DFT results

formula & system & functional & remark & result \\
\hline
aqueous Ge(GeH$_3$)(OH)$_2$-H + OH⁻ reaction (Ge–H scission in a cluster model of Ge) & 3 extra explicit H2O, [etchant] = 1 M, associative pathway & LC-ωPBE-D3(BJ)/SMD//B3LYP-D4 & this method missed its lab check; the change with temperature is unreliable; ωB97M-V's barriers for Ge and SiGe are far above those from measured etch rates & per-bond log10 TST rate (rate in s⁻¹) for 1 M etchant at T = 80 °C -4.3 \\
Si-O bond-breaking step in wet etching of low-k OSG (modeled by the Si(CH$_3$)$_3$-OH cluster) by aqueous F⁻ & 3 extra explicit H2O, [etchant] = 1 M, associative pathway & ωB97M-V/C-PCM//B3LYP-D4 & this method missed its lab check; the change with temperature is unreliable & per-bond log10 TST rate (rate in s⁻¹) for 1 M etchant at T = 80 °C -2.8 \\
the aqueous cleavage of the Hf-O bond of Hf(OH)3-OHf(OH)3 (a cluster model of HfO2) by two HF & 3 further explicit waters, etchant at 1 mol/L, its parts already together, a path on which the metal first binds the new group & PBE0-D3(BJ)/SMD//B3LYP-D4 & this method missed its lab check; the change with temperature is unreliable; the metal has fewer neighbors than in many solids, so may react far more easily than its film; the metal may hold too few waters; ωB97M-V's barriers on metals are below measured ones; forms with a further bridge, which can be much lower, were left out & log10 of the per-bond transition state theory rate in s⁻¹ at 80 °C with 1 M preformed etchant complex 4.9 \\
the aqueous cleavage of the Si-O bond of Si(OH)3-OSn(OH)3 (a cluster model of a silicate of Sn) by HF with H3O⁺ & 3 further explicit waters, etchant at 1 mol/L, its parts already together, associative path & PBE0-D3(BJ)/SMD//B3LYP-D4 & this method missed its lab check; the change with temperature is unreliable; the metal has fewer neighbors than in many solids, so may react far more easily than its film; the metal may hold too few waters; forms with a further bridge, which can be much lower, were left out & log10 of the per-bond transition state theory rate in s⁻¹ at 80 °C with 1 M preformed etchant complex 5.3 \\
oxidation of the Ge–Si bond in SiGe (modeled by the cluster GeH$_2$(SiH$_3$)-SiH$_3$) by H$_2$O$_2$ combined with NH$_3$ in aqueous solution & nonconcerted oxidation, 3 additional explicit H₂O, 1 M preformed etchant complex & LC-ωPBE-D3(BJ)/SMD//B3LYP-D4 & this method missed its lab check; the change with temperature is unreliable; the vibrations don't confirm a saddle; ωB97M-V's barriers for Ge and SiGe are far above those from measured etch rates & log10 of the per-bond transition state theory rate in s⁻¹ at 80 °C with 1 M preformed etchant complex -3.7 \\
Si nitride Si-N bond cleavage by F⁻ (Si(NH$_2$)$_2$(OH)-NHSiH$_3$ cluster, water as solvent) & 3 extra explicit H2O, [etchant] = 1 M, associative pathway & DLPNO-CCSD(T)/CBS//B3LYP-D4 plus ωB97M-V/SMD solvation & this method missed its lab check; the change with temperature is unreliable; ωB97M-V's Si-N barriers are far below those from measured etch rates & per-bond log10 TST rate (rate in s⁻¹) for 1 M etchant at T = 80 °C -0.2 \\
the aqueous cleavage of the Ga-N bond of GaCl2(H2O)-NH2 (a cluster model of GaN) by H3PO4 & 3 further explicit waters, etchant at 1 mol/L, a path on which the metal first binds the new group & PBE0-D3(BJ)/SMD//B3LYP-D4 & this method missed its lab check; the change with temperature is unreliable; the metal has fewer neighbors than in many solids, so may react far more easily than its film; the metal may hold too few waters; ωB97M-V's barriers on metals are below measured ones & per-bond log10 TST rate (rate in s⁻¹) for 1 M etchant at T = 80 °C 3.5; per-bond log10 TST rate (rate in s⁻¹) for 1 M etchant at T = 160 °C 3.5 \\
Ga–Sb bond cleavage in Ga(OH)$_2$(H$_2$O)-SbH$_2$ (a cluster model of GaSb) by H$_3$PO$_4$ in aqueous solution & 3 added explicit waters, c(etchant) = 1 mol/L, via initial addition of the new group to the metal & r2SCAN-D4/SMD//B3LYP-D4 & this method missed its lab check; the change with temperature is unreliable; the metal has fewer neighbors than in many solids, so may react far more easily than its film; the metal may hold too few waters; ωB97M-V's barriers on metals are below measured ones & per-bond log10 TST rate (rate in s⁻¹) for 1 M etchant at T = 80 °C 1.1; per-bond log10 TST rate (rate in s⁻¹) for 1 M etchant at T = 160 °C 3.2 \\
GeH(OH)$_2$-GeH$_3$ + F⁻ reaction in water (Ge-Ge cleavage, Ge cluster model) & 3 extra explicit H2O, [etchant] = 1 M, associative pathway & PBE0-D3(BJ)/SMD//B3LYP-D4 & this method missed its lab check; the change with temperature is unreliable; ωB97M-V's barriers for Ge and SiGe are far above those from measured etch rates & per-bond log10 TST rate (rate in s⁻¹) for 1 M etchant at T = 80 °C -6.1 \\
Si–N bond cleavage in Si(NH$_2$)$_3$-N(CH$_3$)SiH$_3$ (a cluster model of SiCN) by HF together with H$_3$O⁺ in aqueous solution & reactants plus 3 explicit H2O, preformed etchant complex conc. 1 M, associative mechanism & PBE0-D3(BJ)/SMD//B3LYP-D4 & this method missed its lab check; the change with temperature is unreliable; probably overstates the barrier, as another protonated group would leave first; a lower path may exist; ωB97M-V's Si-N barriers are far below those from measured etch rates & log10 of the per-bond transition state theory rate in s⁻¹ at 80 °C with 1 M preformed etchant complex 6.6 \\
SiH$_3$–OSiH$_3$ + HF/H$_3$O⁺ reaction in water (Si–O cleavage, cluster model of hydrogen silsesquioxane) & reactants plus 3 explicit H2O, preformed etchant complex conc. 1 M, associative mechanism & DLPNO-CCSD(T)/CBS//B3LYP-D4 plus ωB97M-V/SMD solvation & this method missed its lab check; the change with temperature is unreliable & log10 of the per-bond transition state theory rate in s⁻¹ at 80 °C with 1 M preformed etchant complex 2.3 \\
the aqueous cleavage of the Sn-O bond of Sn(OH)3-OSn(OH)3 (a cluster model of SnO2) by F⁻ & 2 further explicit waters, etchant at 1 mol/L, a path on which the metal first binds the new group & ωB97M-V/C-PCM//B3LYP-D4 & this method missed its lab check; the change with temperature is unreliable; the metal has fewer neighbors than in many solids, so may react far more easily than its film; the metal may hold too few waters; ωB97M-V's barriers on metals are below measured ones; forms with a further bridge, which can be much lower, were left out & per-bond log10 TST rate (rate in s⁻¹) for 1 M etchant at T = 80 °C 5.5 \\
aqueous-phase hydrolysis of the Ga-N linkage by H$_3$O⁺ in the GaCl$_2$(H$_2$O)-NH$_2$ cluster representing GaN & extra explicit H2O: 3, etchant: 1 mol/L, reaction type: hydrolysis & PBE0-D3(BJ)/SMD//B3LYP-D4 & this method missed its lab check; the change with temperature is unreliable; the metal has fewer neighbors than in many solids, so may react far more easily than its film; the metal may hold too few waters; ωB97M-V's barriers on metals are below measured ones & per-bond log10 TST rate (rate in s⁻¹) for 1 M etchant at T = 80 °C 2.5; per-bond log10 TST rate (rate in s⁻¹) for 1 M etchant at T = 160 °C 2.7 \\
Si(SiH$_3$)$_3$-F + OH⁻ (Si-F cleavage in water, cluster model of halogen-etched Si) & 4 extra explicit H2O, [etchant] = 1 M, associative pathway & r2SCAN-D4/SMD//B3LYP-D4 & this method missed its lab check; the change with temperature is unreliable & per-bond log10 TST rate (rate in s⁻¹) for 1 M etchant at T = 80 °C 9.1 \\
Si–Sn bond cleavage in SiH$_3$-SnH$_3$ (a cluster model of SiGeSn) by HF in aqueous solution & 3 extra explicit H2O, [etchant] = 1 M, associative pathway & DLPNO-CCSD(T)/CBS//B3LYP-D4 plus ωB97M-V/SMD solvation & this method missed its lab check; the change with temperature is unreliable; rough, as its top isn't a saddle & per-bond log10 TST rate (rate in s⁻¹) for 1 M etchant at T = 80 °C -0.6 \\
Si nitride Si-N bond cleavage by F⁻ (Si(NH$_2$)F$_2$-NH$_2$ cluster, water as solvent) & 3 extra explicit H2O, [etchant] = 1 M, associative pathway & PBE0-D3(BJ)/SMD//B3LYP-D4 & this method missed its lab check; the change with temperature is unreliable; ωB97M-V's Si-N barriers are far below those from measured etch rates & per-bond log10 TST rate (rate in s⁻¹) for 1 M etchant at T = 80 °C 4.2 \\
breaking of the boron–oxygen bond of B(OH)$_2$–OSi(OH)$_3$, a molecular model of borosilicate glass, by H$_3$PO$_4$ together with the H$_3$O⁺ ion in water & reactants plus 3 explicit H2O, preformed etchant complex conc. 1 M, associative mechanism & LC-ωPBE-D3(BJ)/SMD//B3LYP-D4 & this method missed its lab check; the change with temperature is unreliable & log10 of the per-bond transition state theory rate in s⁻¹ at 80 °C with 1 M preformed etchant complex 3.5; log10 of the per-bond transition state theory rate in s⁻¹ at 160 °C with 1 M preformed etchant complex 3.2 \\
rupture of the silicon–silicon bond in a SiH$_2$(SiH$_3$)-SiH$_3$ cluster representing silicon by HF together with H$_3$O⁺ in aqueous medium & 3 additional explicit water molecules, 1 M preassociated etchant, direct pathway without adduct formation & LC-ωPBE-D3(BJ)/SMD//B3LYP-D4 & this method missed its lab check; the change with temperature is unreliable & log10 of the per-bond transition state theory rate in s⁻¹ at 80 °C with 1 M preformed etchant complex -10.8 \\
aqueous cleavage of the Si-O bond of Si(OH)2-O in the ring Si(OH)2O(Si(OH)2O) (a cluster model of strained SiO2) by HF with H3O⁺ & reactants plus 3 explicit H2O, preformed etchant complex conc. 1 M, associative mechanism & PBE0-D3(BJ)/SMD//B3LYP-D4 & this method missed its lab check; the change with temperature is unreliable & log10 of the per-bond transition state theory rate in s⁻¹ at 80 °C with 1 M preformed etchant complex 6.4 \\
the aqueous oxidation of the Si-Si bond of SiH2(OH)-Si(OH)3 (a cluster model of silicon) by HO2⁻ & 3 further explicit waters, etchant at 1 mol/L, multistep oxidation & DLPNO-CCSD(T)/CBS//B3LYP-D4 plus ωB97M-V/SMD solvation & this method missed its lab check; the change with temperature is unreliable & per-bond log10 TST rate (rate in s⁻¹) for 1 M etchant at T = 80 °C 8.1 \\
aqueous cleavage of the Hf-O bond of Hf(OH)3-OAl(OH)2(H2O) (a cluster model of doped or mixed HfO2) by OH⁻ & extra explicit H2O: 3, etchant: 1 mol/L, reaction type: hydrolysis & LC-ωPBE-D3(BJ)/SMD//B3LYP-D4 & this method missed its lab check; the change with temperature is unreliable; the metal has fewer neighbors than in many solids, so may react far more easily than its film; the metal may hold too few waters; ωB97M-V's barriers on metals are below measured ones; forms with a further bridge, which can be much lower, were left out & per-bond log10 TST rate (rate in s⁻¹) for 1 M etchant at T = 80 °C 5.9 \\
Si(NHSiH$_3$)(NH$_2$)$_2$-NH$_2$ + H$_3$PO$_4$ reaction in water (Si–N bond breaking, silicon nitride cluster model) & 3 extra explicit H2O, [etchant] = 1 M, associative pathway & PBE0-D3(BJ)/SMD//B3LYP-D4 & this method missed its lab check; the change with temperature is unreliable; ωB97M-V's Si-N barriers are far below those from measured etch rates & per-bond log10 TST rate (rate in s⁻¹) for 1 M etchant at T = 80 °C 6.9; per-bond log10 TST rate (rate in s⁻¹) for 1 M etchant at T = 160 °C 8.0 \\
aqueous cleavage of the Al-F bond of AlF2(H2O)3-F by F⁻ & 3 added explicit waters, c(etchant) = 1 mol/L, via initial addition of the new group to the metal & LC-ωPBE-D3(BJ)/SMD//B3LYP-D4 & this method missed its lab check; the change with temperature is unreliable; ωB97M-V's barriers on metals are below measured ones & per-bond log10 TST rate (rate in s⁻¹) for 1 M etchant at T = 80 °C 6.5 \\
the aqueous cleavage of the Si-O bond of Si(OH)3-OH by HF & 3 further explicit waters, etchant at 1 mol/L, associative path & DLPNO-CCSD(T)/CBS//B3LYP-D4 plus ωB97M-V/SMD solvation & this method missed its lab check; the change with temperature is unreliable & per-bond log10 TST rate (rate in s⁻¹) for 1 M etchant at T = 80 °C 0.6 \\
the aqueous cleavage of the Si-O bond of Si(OH)3-OSiH3 (a cluster model of SiO2) by NH2O⁻ & 3 further explicit waters, etchant at 1 mol/L, associative path & r2SCAN-D4/SMD//B3LYP-D4 & this method missed its lab check; the change with temperature is unreliable & per-bond log10 TST rate (rate in s⁻¹) for 1 M etchant at T = 80 °C 3.8 \\
the aqueous cleavage of the Si-N bond of Si(OH)3-NHBH2 (a cluster model of SiBN) by F⁻ & 3 further explicit waters, etchant at 1 mol/L, associative path & PBE0-D3(BJ)/SMD//B3LYP-D4 & this method missed its lab check; the change with temperature is unreliable; ωB97M-V's Si-N barriers are far below those from measured etch rates & per-bond log10 TST rate (rate in s⁻¹) for 1 M etchant at T = 80 °C -2.5 \\
Si–O bond cleavage in Si(OH)$_2$F-OSi(OH)$_3$ (a cluster model of SiO$_2$) by HF together with H$_3$O⁺ in aqueous solution & reactants plus 3 explicit H2O, preformed etchant complex conc. 1 M, associative mechanism & r2SCAN-D4/SMD//B3LYP-D4 & this method missed its lab check; the change with temperature is unreliable & log10 of the per-bond transition state theory rate in s⁻¹ at 80 °C with 1 M preformed etchant complex 5.9 \\
bond-cleaving attack of HF, accompanied by HCl, on the Si–N bond of the Si3N4 cluster model Si(NH$_2$)$_2$F-NHSiH$_3$ in water & reactants plus 3 explicit H2O, preformed etchant complex conc. 1 M, associative mechanism & ωB97M-V/C-PCM//B3LYP-D4 & this method missed its lab check; the change with temperature is unreliable; probably overstates the barrier, as another protonated group would leave first; ωB97M-V's Si-N barriers are far below those from measured etch rates & log10 of the per-bond transition state theory rate in s⁻¹ at 80 °C with 1 M preformed etchant complex 8.9 \\
the aqueous cleavage of the Si-Si bond of Si(OSiH3)(SiH3)(OH)-SiH3 (a cluster model of silicon with oxygen) by F⁻ & 3 further explicit waters, etchant at 1 mol/L, associative path & LC-ωPBE-D3(BJ)/SMD//B3LYP-D4 & this method missed its lab check; the change with temperature is unreliable & per-bond log10 TST rate (rate in s⁻¹) for 1 M etchant at T = 80 °C 1.7 \\
aqueous cleavage of the Si-Si bond of SiH3-SiH3 (a cluster model of silicon) by HO2⁻ (keeping its O-O bond) & 3 extra explicit H2O, [etchant] = 1 M, associative pathway & DLPNO-CCSD(T)/CBS//B3LYP-D4 plus ωB97M-V/SMD solvation & this method missed its lab check; the change with temperature is unreliable & per-bond log10 TST rate (rate in s⁻¹) for 1 M etchant at T = 80 °C 1.5 \\
aqueous oxidation of the Si-Si bond of Si(OSiH3)3-SiH3 (a cluster model of silicon under its native oxide) by peracetic acid & microsolvated by 3 additional H2O, c(etchant) = 1 mol/L, oxidation in multiple steps & r2SCAN-D4/SMD//B3LYP-D4 & this method missed its lab check; the change with temperature is unreliable & per-bond log10 TST rate (rate in s⁻¹) for 1 M etchant at T = 80 °C 1.4 \\
aqueous-phase Ge–F bond cleavage in [GeF$_4$-F]⁻ by H2O with assistance from HF & 3 extra explicit H2O, [etchant] = 1 M, associative pathway & r2SCAN-D4/SMD//B3LYP-D4 & this method missed its lab check; the change with temperature is unreliable & per-bond log10 TST rate (rate in s⁻¹) for 1 M etchant at T = 80 °C 4.2 \\